DFT results

| compound | symmetry | system | experiment | theory | calculated min. direct gap [eV] |
|---|---|---|---|---|---|
| cesium bismuth fluoride CsBiF6 | R-3 | -0.5% (0001) biaxial strain | - | r2SCAN+rVV10 | 3.407 |
| zinc-blende ZnS | F-43m | +1.5% (001) biaxial strain | unstrained ZnS (zincblende, F-43m): band gap = 3.68 eV (300 K) | LDA | 1.659 |